(10-10)-oriented wurtzite zinc oxide surface, 8.5 Å thick film by optB88-vdW => surface energy 1.31 J/m²
Cu2Sb-type MnAlGe [P4/nmm], (100) surface, 9.6 Å film by MACE-MPA-0 (machine-learned potential) => surface energy 1.42 J/m²
wurtzite GaAs [P63mc], (10-10) surface, 13.7 Å film by revPBE+D3(BJ) (remark: doubtful: it includes the strain energy of another functional's geometry) => surface energy 0.85 J/m²; vs experiment: GaAs (F-43m): surface energy 0.76 J/m² ((110) face, fracture surface energy)
(001)-oriented MgAl surface [P2/m], 7.6 Å thick film by PBE (remark: doubtful: it includes the strain energy of another functional's geometry) => surface energy 0.64 J/m²
(101)-oriented Zr<sub>2</sub>Ir surface [I4/mcm], 4.3 Å thick film by PET-MAD-S 1.6 (machine-learned potential) => surface energy 1.78 J/m²
(11-20)-oriented δ1-molybdenum mononitride surface, 5.7 Å thick film by r2SCAN (remark: doubtful: it includes the strain energy of another functional's geometry) => surface energy 2.02 J/m²
(010)-oriented MnFe<sub>3</sub> surface [Cmmm], 7.9 Å thick film by MEAM (force field) => surface energy 2.14 J/m²
(100)-oriented PbCaO<sub>2</sub> surface [Pmma], 9.8 Å thick film by LAK (remark: doubtful: it includes the strain energy of another functional's geometry) => surface energy 0.42 J/m²
(010)-oriented GaAlN<sub>2</sub> surface [Cm], 4.7 Å thick film by PBEsol => surface energy 2.24 J/m²
(100)-oriented Cd<sub>2</sub>SSe surface [Pmn2<sub>1</sub>], 6.3 Å thick film by PET-MAD-S 1.6 (machine-learned potential) => surface energy 0.40 J/m²
(11-20)-oriented Hg<sub>2</sub>Zn<sub>3</sub>S<sub>5</sub> surface [R3m], 5.9 Å thick film by rev-vdW-DF2 (remark: doubtful: it includes the strain energy of another functional's geometry) => surface energy 0.43 J/m²
mohite (dicopper tin trisulfide), (010) face, 16.9 Å thick film by LDA => surface energy 0.63 J/m²
Ta2Si [I4/mcm], (101) surface, 3.9 Å film by LDA (remark: doubtful: it includes the strain energy of another functional's geometry) => surface energy 2.94 J/m²
(100)-oriented TaNiAl<sub>2</sub> surface [I-4m2], 7.6 Å thick film by PET-OMat-S (machine-learned potential) => surface energy 1.75 J/m²
CdO (cadmium oxide) [Fm-3m], (001) face, 4.7 Å thick film by PBE (remark: doubtful: it includes the strain energy of another functional's geometry) => surface energy 0.46 J/m²; vs experiment: CdO (Fm-3m): mean surface energy 0.5 J/m² (rough surface enthalpy from heat of dissolution of powder, heat of solution calorimetry)
(0001)-oriented hexagonal lanthanum oxide surface [P-3m1], 6.0 Å thick film by WC (remark: doubtful: it includes the strain energy of another functional's geometry) => surface energy 0.87 J/m²